Simulation summary

| compound | system | theory | remark | ω_harm [cm^-1] |
|---|---|---|---|---|
| α-cristobalite SiO2(101) with 4.9 single silanols per nm² | band of the O-H stretch of OH bonded to Hf (the highest in wavenumber of 3 such; one mode per cell) at the reacting site before the step Hf-O-H* + TiCl4 → Hf-O-TiCl3* + HCl (earlier: HfCl4 binds at O-H and loses Cl as HCl, then H2O replaces the grafted group's Cl with OH, releasing HCl (three times)), 1.6 nm² cell | rev-vdW-DF2 | such values missed their lab check in r2SCAN+rVV10 | 3804 |